{"compound": "WO3", "space_group": "P-421m", "system": "Al substituting for W, 1 in 8", "method": "r²SCAN", "M_tot per cell [Bohr magnetons]": 3, "maximum spin magnetic moment on a single atom [Bohr magnetons]": 1.148}
{"compound": "MgCuVO4", "space_group": "Cmcm", "system": "Ta substituting for V, 1 in 4", "method": "HISS", "calculated widest band gap in the vicinity of the Fermi level [eV]": 3.585, "calculated energy of the lowest unoccupied state relative to the highest occupied state [eV]": 3.585}